First-principles data

Formula	Symmetry	Case	Theory	Remark	Result
1T-HfS2	P-3m1	Ta on Hf's site	DFT-HSE06	spin-orbit coupling matters here, and is left out; less sure for a partly filled d or f shell; a charge may not be stable; this method missed its lab check	transition level above valence band (+1/0) 1.48 eV; transition level below conduction band (+1/0) 0.35 eV; transition level above valence band (0/-1) 1.71 eV; transition level below conduction band (0/-1) 0.13 eV
rutile-based superlattice of TiO₂ and SnO₂ layered parallel to the (110) plane	-	layers alternately 2 and 2 cation planes thick, stress-free, space group P1̄, a ≤ b in the ideal rutile setting, mechanically clamped single-domain response at 0 K	r2SCAN+rVV10 with PBEsol's Born charges and ε∞	this method missed its lab check; undoped rutile TiO2 comes out much too soft	mean static permittivity 49.5; static permittivity normal to the layers 22.6; static permittivity along a 23.6; static permittivity along b 22.5; static permittivity along c 102
gas-phase dissociative ionization e⁻ + RuCpEt → RuEt + Cp⁺ + 2 e⁻	-	-	B2GP-PLYP-D3(BJ)//ωB97X-D3(BJ)	not checked against measurements; a species has a lower, rearranged form	thermochemical threshold energy at 0 K 12.72 eV
F adatom on Ru(0001)	-	F coverage 10.5 atoms/nm² (6 per cell), most weakly bound adatom at its most stable site, the rest staying adsorbed	rev-vdW-DF2	-	largest displacement of a host atom (in the cell, from all its F atoms together) 0.08 Å; strain energy of the host lattice (in the cell, from all its F atoms together) 0.18 eV
clean amorphous InGaZnO₄	-	C atom (in C2H3O2; bonded to 3 H and C) of reacted acetic acid (split into C2H3O2 (on In and Zn) and H (on O)), at a coverage of 0.86/nm²	r2SCAN on r2SCAN+rVV10 geometries	one small patch, and a learned potential made the glass; other products may be lower	Bader charge of C (ground state) -0.04 e; Bader charge of C (with the core hole, counting its charge) -1.08 e; adsorbate's gain of Bader electrons with the core hole (which overstates the charge transfer) 0.15
gaseous RhCl(CO)	-	name: carbonylchlororhodium	r2SCAN-D4//ωB97X-D3(BJ)	not checked against measurements	anion vertical detachment energy 2.88 eV
CH₂CC adsorbed on the Si-terminated CoSi₂(111) surface	-	-	rev-vdW-DF2	-	shortest bond from adsorbate C to surface Si 1.80 Å; shortest bond from adsorbate C to surface Co 2.12 Å; longest C-C bond length within the adsorbate 1.43 Å; C-H bond length within the adsorbate 1.10 Å
antipolar orthorhombic (Pbca) ZrO2 with Sr on 3.12% of the cation sites and compensating vacancies on 1.56% of the O sites	-	clamped to the polar phase's (111) plane at 0% biaxial strain, in its own lowest orientation, one quasi-random Zr31SrO63 cell	DFT-PBEsol	not checked against measurements	computed band gap (counting any defect levels) 3.72 eV
zinc-blende GaAs	F-43m	interstitial Ru, with the pure elements as reservoirs	DFT-HSE06	a lower state may be missing; a hybrid suits this metal reservoir poorly; not checked against measurements	formation energy with Fermi level in mid gap 2.50 eV; most stable charge with Fermi level in mid gap 0.00 e; formation energy with Fermi level at valence band top (charge +2) 1.73 eV; formation energy with Fermi level at valence band top (charge +1) 1.92 eV; formation energy with Fermi level at valence band top (charge 0) 2.50 eV
sublimation of solid Ta₄F₂₀ to gaseous Ta₄F₂₀	-	molecular crystal in the C2/m structure, primitive cell of 1 formula unit	rev-vdW-DF2	this method missed its lab check on differences between like compounds	change in zero-point energy on sublimation -4.7 kJ/mol
CuAl2	I4/mcm	free-standing 0.8 nm diameter [100] nanowire, 21 atoms per repeat, as Al14Cu7	RPBE on rescaled r2SCAN geometries	this method missed its lab check on elements' work functions	work function 4.08 eV
the gas-phase dissociative ionization e⁻ + GeH2(vinyl) → GeH2 + C2H3⁺ + 2 e⁻	-	-	B2GP-PLYP-D3(BJ)//ωB97X-D3(BJ)	not checked against measurements	thermochemical threshold energy at 0 K 11.19 eV
2×1-reconstructed Si(100) slab with both atoms of every dimer singly H-terminated	-	C atom (in C3H9Si; bonded to 3 H and Si; one of 3 alike) of the adsorbed product of the step Si-H* + SiMe3(NMe2) → Si-SiMe3* + HNMe2, at a coverage of 0.85/nm²	r2SCAN ΔSCF on r2SCAN+rVV10 geometries	not checked against measurements; the product may have lower forms	core-level C 1s binding-energy shift (relative to C bonded to 3 H and Si in gaseous SiMe3(NMe2)) -1.04 eV; initial-state part of the C 1s shift (relative to C bonded to 3 H and Si in gaseous SiMe3(NMe2)) 0.53 eV; final-state (screening) part of the C 1s shift (relative to C bonded to 3 H and Si in gaseous SiMe3(NMe2)) -1.57 eV
gaseous SeOF2	-	name: difluorooxoselenium	binary-encounter-Bethe (BEB) theory on Hartree-Fock orbitals with an ωB97M-V threshold	not checked against measurements	peak total electron-impact ionization cross section 5.97 Å²; electron energy at the peak of the ionization cross section 106 eV
baddeleyite-type HfO₂	-	Moᵢ defect, net spin moment: 1 μB for charge -1, 0 μB for charge -2	HSE06 + one-dimensional multiphonon theory	the carrier changes its orbital on the way; such values missed their lab check badly, and real capture can be far faster	direct multiphonon capture cross-section at 300 K (electron capture at charge -1) 1.8e-17 cm²; direct multiphonon capture cross-section at 150 K (electron capture at charge -1) 1.4e-18 cm²; direct multiphonon capture cross-section at 450 K (electron capture at charge -1) 6e-17 cm²; direct multiphonon capture coefficient at 300 K (electron capture at charge -1) 1.6e-10 cm³/s; activation energy of the capture cross-section near 300 K (electron capture at charge -1) 0.09 eV
HCl adsorbed on clean Ge(100)-p(2×2) with tilted dimers, 0.8 molecules nm⁻²	-	removal of one surface atom as GeCl(g), periodic surface cell, 1.28 nm² in area	RPBE//r2SCAN+rVV10	not checked against measurements; an upper bound	removal energy (at the easiest site found, with any ligands taken from the surface) 3.41 eV
beta-Si3N4	P63/m	vacancy of N next to interstitial H, charge -1, spin 1/2, on the N site with 3 Si at a mean 1.74 Å, about C1 symmetry, nucleus: N with 3 Si at 1.71 to 1.77 Å, 3.91 Å from the atom with the most spin	DFT-HSE06	this charge is never the stable one	net p spin on the atom (in its PAW sphere) 0.023 electrons
atomic Br adsorbed on fluorinated α-Al2O3(0001), with 15.3 bridging F per nm²	-	coverage 0.73 per nm²	rev-vdW-DF2//r2SCAN+rVV10	not checked against measurements	adsorption energy (negative if bound) -0.14 eV; adsorption energy (against half a free Br2 molecule) 1.10 eV
hydroxylated monoclinic ZrO₂(1̄11) with 4.5 bridging OH nm⁻²	-	(cyclopentadienyl)tris(dimethylamido)hafnium adsorbed, 1.33 nm² periodic slab, gas held at 10 Pa	transition-state theory on rev-vdW-DF2//r2SCAN+rVV10	not checked against measurements; a lower, reacted state exists; includes a rearrangement of the surface	log10 of the equilibrium fractional coverage by the intact molecule, ignoring reactions (250 °C) -11.7
single interstitial Ru atom in a-SiOCN:H with 11% H	-	defect charge +3, EF at mid-gap, mean over cells (lowest-energy site in each)	HSE06 on r2SCAN geometries	not checked against measurements; the glass is a bond-switching model	solution energy (against a free Ru atom) 3.13 eV
amorphous SiO2 with 4.1 OH per nm²	-	reaction O-H* + O-AlMeCl* → (O)2AlCl* + CH4 (later ligand exchange; following O-H* + AlMe2Cl → O-AlMeCl* + CH4; the grafted Al is bonded to one O and one OH of the surface), 1.45 nm² cell	HSE06-D3(BJ)//r2SCAN+rVV10	not checked against measurements; one patch of a glass that a learned potential made	reaction energy (to the separated products) 0.16 eV; reaction energy (to the separated products, at the best site found) -0.14 eV; reaction energy (to the adsorbed products, before desorption) -0.14 eV; desorption energy of the gaseous product 0.30 eV
the aqueous oxidation of the Si-H bond of Si(OSiH3)3-H (a cluster model of silicon's native oxide) by ClO⁻	-	3 further explicit waters, etchant at 1 mol/L, multistep oxidation	LC-ωPBE-D3(BJ)/SMD//B3LYP-D4	this method missed its lab check; the change with temperature is unreliable	log10 of the Eyring rate per bond in s⁻¹ (80 °C, 1 mol/L of etchant) -2.8
C	Fd-3m	Nb on C's site, charge +1, Nb relaxed off the site, no free-carrier scattering	r2SCAN + T-matrix and Boltzmann transport	this method missed its lab check on dopants that give free carriers; rough, as it's largely extrapolated to long waves	lattice thermal conductivity at 300 K (1e21 defects/cm³) 121 W/(m K)
O₂ adsorbate on IrSi(011) with Si termination, indexed with axes b < a < c	-	-	rev-vdW-DF2	some starts fell apart, so it may be short-lived	zero-point energy change on adsorption 0.04 eV; net Bader charge on the adsorbate -1.61 e; work function change on adsorption (one adsorbate per 1.57 nm²) 0.46 eV; highest harmonic wavenumber of the adsorbate 581 cm-1
aqueous [Ru(C3H10N2)(H2O)4]³⁺	-	octahedral, doublet, ligand bound by 2 amine N; ligand, in any protonation state: 1,3-diaminopropane	B3LYP-D4/C-PCM with 12 explicit outer waters	-	mean bond length from Ru to the ligand's amine N 2.079 Å; mean bond length from Ru to water 2.075 Å; number of hydrogen bonds donated to the outer waters 9; number of hydrogen bonds accepted from the outer waters 1
gas-phase dissociative ionization e⁻ + InMe(NH2)2 → InMe(NH2) + NH2⁺ + 2 e⁻	-	-	PBE0-D3(BJ)//ωB97X-D3(BJ)	not checked against measurements	thermochemical threshold energy at 0 K 14.10 eV
Pt(111) with 0.9 Br per nm² on its terrace	-	etch step *Pt + *Br → PtBr(g) (the Pt is an adatom, and takes Br from the terrace), 1.07 nm² cell	r2SCAN+rVV10	another form of the site takes a further ligand with no barrier; its electronic state is in doubt; the open-shell product is less sure	zero-point correction to the reaction energy (to the separated products) -0.03 eV
orthorhombic TaRuTe₄	Pmn2₁	r2SCAN-relaxed structure, a < b < c	DFT-r2SCAN	without dispersion, so weakly bound layers or chains may lie too far apart	product ρλ of resistivity and mean free path (constant mean free path, along a) 22.0 ×10⁻¹⁶ Ω m²; product ρλ of resistivity and mean free path (constant mean free path, along b) 116 ×10⁻¹⁶ Ω m²; product ρλ of resistivity and mean free path (constant mean free path, along c) 168 ×10⁻¹⁶ Ω m²; product ρλ of resistivity and mean free path (constant mean free path, from the conductivity's mean over directions) 49.9 ×10⁻¹⁶ Ω m²
the gas-phase reaction GeH3(SiMe3) → GeH3 + SiMe3	-	-	ωB97M-V//PBE0-D3(BJ)	-	bond dissociation enthalpy at 298 K 316.5 kJ/mol; Gibbs energy of reaction at 298 K and 1 bar 268 kJ/mol; Gibbs energy of reaction at 500 K and 1 bar 234 kJ/mol; Gibbs energy of reaction at 700 K and 1 bar 201 kJ/mol
aqueous [PtCl4(OH)2]²⁻	-	octahedral, singlet	ωB97M-V/SMD//B3LYP-D4 with no outer waters	-	lowest Wiberg bond order from Pt to Cl 0.44; highest Wiberg bond order from Pt to Cl 0.47; Wiberg bond order from Pt to hydroxide 0.49
gaseous Pt(CO)3(PH3)	-	-	PBE0-D3(BJ)	-	Pt-C distance (centre to ligand) 1.932 Å; Pt-P distance (centre to ligand) 2.343 Å; intrinsic atomic orbital charge on the central Pt 0.68 e; Bader charge on the central Pt 0.14 e
a-TiO₂ with a surface OH coverage of 4.1 per nm²	-	H2 adsorbed on a full inhibitor layer of acetylacetone (enol) (bound by Hacac + OH* → C5H7O2* + H2O; 2.0 per nm²), 1.46 nm² of surface per supercell	optB88-vdW//r2SCAN+rVV10	r2SCAN+rVV10 missed its lab check on layers' densities and losses; one patch of a glass that a learned potential made	molecular adsorption energy (negative if bound) -0.17 eV